{"compound": "monoclinic hafnium oxide", "system": "point defect F_O, defect charge +1, O site with CN = 3, host d(O–Hf) = 2.04–2.14 Å", "method": "DFT-r2SCAN", "mean QTAIM charge q(Hf) of 2 atoms 2.2 Å from the centre of the defect [e]": 2.66, "Bader atomic charge at a single Hf site (distance to defect centre: 2.3 Å) [e]": 2.66, "mean QTAIM charge q(O) of 2 atoms 2.5 Å from the centre of the defect [e]": -1.33, "Bader atomic charge at a single O site (distance to defect centre: 2.7 Å) [e]": -1.30, "mean QTAIM charge q(O) of 3 atoms 2.8 Å from the centre of the defect [e]": -1.29, "mean QTAIM charge q(O) of 2 atoms 2.9 Å from the centre of the defect [e]": -1.35}